Computed values

| Crystal | Space group | Method | Remark | Result |
|---|---|---|---|---|
| Cd4Mg2S3Se3 | Cm | r²SCAN | doubtful | hole mass (harmonic mean over directions) 0.613 m_e |
| CdZnBe4Se6 | P1 | OFR2 | - | hole mass (harmonic mean over directions) 0.378 m_e; energy of mixing from Be2ZnSe3 and Be2CdSe3 in the Cc structure 5.218 meV/atom |
| Rb6Au2IBr3 | C2 | GGA-PBEsol | doubtful | hole mass (harmonic mean over directions) 2.262 m_e |
| PtSnZrS6 | Cm | r²SCAN | - | hole mass (harmonic mean over directions) 0.879 m_e |
| Ge2STeSe2 | Cm | r2SCAN+rVV10 | doubtful | hole mass (harmonic mean over directions) 1.659 m_e |
| InLuSi2O7 | C2 | GGA-PBEsol | - | hole mass (harmonic mean over directions) 2.700 m_e; shear modulus (Hill average) 62.98 GPa; Young's modulus (Hill average) 166.3 GPa; Poisson's ratio (Hill average) 0.320; longitudinal speed of sound in a polycrystal 6.499 km/s |
| MgBa2SeO6 | Fm-3m | GAM | doubtful | hole mass (harmonic mean over directions) 1.419 m_e |
| ordered AlP0.8Sb0.2 | Imm2 | r²SCAN | - | hole mass (harmonic mean over directions) 0.348 m_e |
| ordered Sn0.75Si0.25O2 | C2 | GGA-PBEsol | doubtful | hole mass (harmonic mean over directions) 6.003 m_e |
| YLaO4 | Cm | OFR2 | - | hole mass (harmonic mean over directions) 1.584 m_e |
| LaSc3O6 | R-3 | r²SCAN | - | hole mass (harmonic mean over directions) 2.153 m_e |
| Fe2SrO6 | P-31m | r²SCAN | not the ground state; doubtful | hole mass (harmonic mean over directions) 5.676 m_e |